r2SCAN with HSE06 band edges predicts that a Zr-on-Ga substitution in zinc-blende gallium monoarsenide [F-43m] (remark: this method missed its lab check on levels) has a zero-phonon line for hole capture in charge state 0 of 1.06 eV, a lattice relaxation energy for hole capture by the 0 charge state of 0.10 eV and a 300 K emission peak width (FWHM) for capture of a VBM hole by the 0 charge state of 0.17 eV. hybrid DFT (HSE06) predicts that a Ta interstitial in GaAl7N8 [Cm] (an ordered alloy) (remark: a lower state may be missing; a charge may not be stable; this method missed its lab check on levels) has a zero-phonon line for hole capture in charge state +2 of 2.96 eV, a lattice relaxation energy for hole capture by the +2 charge state of 0.64 eV, a mean phonon energy ħω for hole capture at q = +2 of 82 meV, a lower bound on the Huang–Rhys factor S for hole capture in charge state +2 of 7.8, a classical NMP hole-capture barrier (initial charge state +2) of 2.09 eV and an emission peak energy for radiative hole capture in charge state +2 of 2.32 eV. DD-RSH-CAM predicts that Rh on C's site in 4H-SiC [P63mc] (on the 2a site with 4 Si neighbours at a mean 1.89 Å) (remark: a charge may not be stable) has a zero-phonon line for hole capture in charge state 0 of 2.62 eV, a lattice relaxation energy for hole capture by the 0 charge state of 0.87 eV, a mean phonon energy ħω for hole capture at q = 0 of 51 meV, a classical NMP hole-capture barrier (initial charge state 0) of 0.87 eV, an emission peak energy for radiative hole capture in charge state 0 of 1.74 eV and a 300 K emission peak width (FWHM) for capture of a VBM hole by the 0 charge state of 0.57 eV. hybrid DFT (HSE06) gives an Au interstitial in rutile tin(IV) oxide (remark: a lower state may be missing; a charge may not be stable; this method missed its lab check on levels) a ZPL position for electron capture by a center of charge +3 of 1.49 eV, a relaxation energy E_rel (electron capture, initial charge +3) of 1.33 eV, a mean energy of the phonons coupled to electron capture by a center of charge +3 of 47 meV, a lower bound on the Huang–Rhys factor S for electron capture in charge state +3 of 28.2 and a classical NMP barrier (e⁻ capture, initial charge state +3) of 0.01 eV. hybrid DFT (HSE06) predicts that P on O's site in α-quartz GeO2 [P3121] (remark: not checked against measurements) has a zero-phonon line for hole capture in charge state -1 of 4.36 eV, a lattice relaxation energy for hole capture by the -1 charge state of 1.15 eV, a mean phonon energy ħω for hole capture at q = -1 of 53 meV, a lower bound on the Huang–Rhys factor S for hole capture in charge state -1 of 21.6, a classical NMP hole-capture barrier (initial charge state -1) of 2.24 eV and an emission peak energy for radiative hole capture in charge state -1 of 3.21 eV. r2SCAN with HSE06 band edges predicts that a Co interstitial in zinc-blende aluminium arsenide (remark: a lower state may be missing; a charge may not be stable) has a zero-phonon line for hole capture in charge state 0 of 1.83 eV, a lattice relaxation energy for hole capture by the 0 charge state of 0.62 eV and a 300 K emission peak width (FWHM) for capture of a VBM hole by the 0 charge state of 0.44 eV. r2SCAN+rVV10 with HSE06 band edges gives a Zn interstitial in 2H-tungsten(IV) selenide (remark: a lower state may be missing) a zero-phonon line for hole capture in charge state 0 of 0.81 eV, a lattice relaxation energy for hole capture by the 0 charge state of 0.03 eV and a 300 K emission peak width (FWHM) for capture of a VBM hole by the 0 charge state of 0.10 eV. r2SCAN with HSE06 band edges predicts that a W-on-Zr substitution in monoclinic zirconium(IV) oxide [P21/c] has a zero-phonon line for hole capture in charge state +1 of 2.96 eV, a lattice relaxation energy for hole capture by the +1 charge state of 0.79 eV, a mean phonon energy ħω for hole capture at q = +1 of 80 meV, a lower bound on the Huang–Rhys factor S for hole capture in charge state +1 of 9.9, a classical NMP hole-capture barrier (initial charge state +1) of 1.48 eV and a 300 K emission peak width (FWHM) for capture of a VBM hole by the +1 charge state of 0.62 eV. DD-RSH-CAM gives interstitial Cr in HfZrO4 [Cmmm] (remark: a lower state may be missing; this method missed its lab check on levels) a zero-phonon line for hole capture in charge state +2 of 4.32 eV, a lattice relaxation energy for hole capture by the +2 charge state of 1.68 eV, a mean phonon energy ħω for hole capture at q = +2 of 63 meV, a lower bound on the Huang–Rhys factor S for hole capture in charge state +2 of 26.6, a classical NMP hole-capture barrier (initial charge state +2) of 1.04 eV and an emission peak energy for radiative hole capture in charge state +2 of 2.64 eV. r2SCAN with HSE06 band edges gives a Co-on-Mg substitution in normal spinel magnesium aluminium oxide (remark: this method missed its lab check on levels) a ZPL position for electron capture by a center of charge +1 of 4.85 eV, a relaxation energy E_rel (electron capture, initial charge +1) of 1.08 eV, a mean energy of the phonons coupled to electron capture by a center of charge +1 of 89 meV, a lower bound on the Huang–Rhys factor S for electron capture in charge state +1 of 12.2, a classical NMP barrier (e⁻ capture, initial charge state +1) of 3.28 eV and an emission FWHM at 300 K for electron capture in charge state +1 of 0.75 eV. hybrid DFT (HSE06) predicts that a Ta-on-Mg substitution in rutile magnesium difluoride has a zero-phonon line for hole capture in charge state +1 of 5.12 eV, a lattice relaxation energy for hole capture by the +1 charge state of 1.63 eV, a mean phonon energy ħω for hole capture at q = +1 of 67 meV, a lower bound on the Huang–Rhys factor S for hole capture in charge state +1 of 24.1, a classical NMP hole-capture barrier (initial charge state +1) of 1.87 eV and an emission peak energy for radiative hole capture in charge state +1 of 3.49 eV. r2SCAN with HSE06 band edges + a polaron self-interaction correction predicts that an Al-on-Li substitution in trigonal lithium metaniobate has a zero-phonon line for hole capture in charge state +1 of 4.41 eV, a lattice relaxation energy for hole capture by the +1 charge state of 0.60 eV, a mean phonon energy ħω for hole capture at q = +1 of 82 meV, a lower bound on the Huang–Rhys factor S for hole capture in charge state +1 of 7.2, a classical NMP hole-capture barrier (initial charge state +1) of 6.13 eV and a 300 K emission peak width (FWHM) for capture of a VBM hole by the +1 charge state of 0.54 eV. DD-RSH-CAM gives a Cd-on-Ga substitution in IGZO [R3m] (remark: a lower state may be missing; this method missed its lab check on levels) a ZPL position for electron capture by a center of charge 0 of 2.47 eV, a relaxation energy E_rel (electron capture, initial charge 0) of 1.15 eV, a mean energy of the phonons coupled to electron capture by a center of charge 0 of 45 meV, a lower bound on the Huang–Rhys factor S for electron capture in charge state 0 of 25.5, a classical NMP barrier (e⁻ capture, initial charge state 0) of 0.38 eV and a peak emission energy Eem for electron capture at charge 0 (if radiative) of 1.32 eV. hybrid DFT (HSE06) gives a Br-on-O substitution in monoclinic hafnium(IV) oxide (on the 4e site with 3 Hf + 1 O neighbours at a mean 2.19 Å) (remark: this method missed its lab check on levels) a zero-phonon line for hole capture in charge state 0 of 5.20 eV, a lattice relaxation energy for hole capture by the 0 charge state of 0.87 eV, a mean phonon energy ħω for hole capture at q = 0 of 64 meV, a lower bound on the Huang–Rhys factor S for hole capture in charge state 0 of 13.6, a classical NMP hole-capture barrier (initial charge state 0) of 5.43 eV and an emission peak energy for radiative hole capture in charge state 0 of 4.34 eV. r2SCAN with HSE06 band edges gives a P-on-B substitution in boron nitride [F-43m] (remark: an unsure finite-size correction) a zero-phonon line for hole capture in charge state +1 of 4.31 eV, a lattice relaxation energy for hole capture by the +1 charge state of 1.48 eV, a mean phonon energy ħω for hole capture at q = +1 of 102 meV, a lower bound on the Huang–Rhys factor S for hole capture in charge state +1 of 14.5, a classical NMP hole-capture barrier (initial charge state +1) of 1.37 eV and a 300 K emission peak width (FWHM) for capture of a VBM hole by the +1 charge state of 0.93 eV. hybrid DFT (HSE06) gives a Mo interstitial in diamond-cubic germanium [Fd-3m] (remark: an unsure finite-size correction; a lower state may be missing; this method missed its lab check on levels) a zero-phonon line for hole capture in charge state 0 of 0.39 eV, a lattice relaxation energy for hole capture by the 0 charge state of 0.10 eV, an emission peak energy for radiative hole capture in charge state 0 of 0.29 eV and a 300 K emission peak width (FWHM) for capture of a VBM hole by the 0 charge state of 0.17 eV.